formula & space group & functional & contrast for dense lines and spaces on the mask [%] & two-pitch best-focus delta of the mask [nm] \\
\hline
RuSi3 & P63/mmc & Meep, on r²SCAN & 89.6 & 10.9 \\
Mg3IrPt2Bi3 & P3m1 & Meep, on r²SCAN+rVV10 & 96.0 & 6.2 \\
LiIr2Sn3 & P63/mmc & Meep, on r²SCAN & 93.5 & 7.7 \\
TiIr2Zn & Fm-3m & Meep, on r²SCAN & 92.1 & 11.2 \\
Co2PtAl3 & P-3m1 & Meep, on r²SCAN & 97.6 & 5.9 \\
ScMo2B6 & R-3m & Meep, on r²SCAN & 96.8 & 5.8 \\
GaGe2Bi & I-42d & Meep, on r²SCAN+rVV10 & 92.1 & 15.1 \\
TiTaB2 & I41md & Meep, on r²SCAN & 96.4 & 5.5 \\
Hf3Au4Sn4 & I-42m & Meep, on r²SCAN with the gap of HSE06 & 93.3 & 10.8 \\
MgHg2In6P5S4 & I-4m2 & Meep, on r²SCAN+rVV10 & 94.8 & 7.1 \\
MnRuAl3 & P3m1 & Meep, on r²SCAN & 93.9 & 7.2 \\
ReOs2Al3Ge2 & P4/mmm & Meep, on r²SCAN & 94.8 & 4.4 \\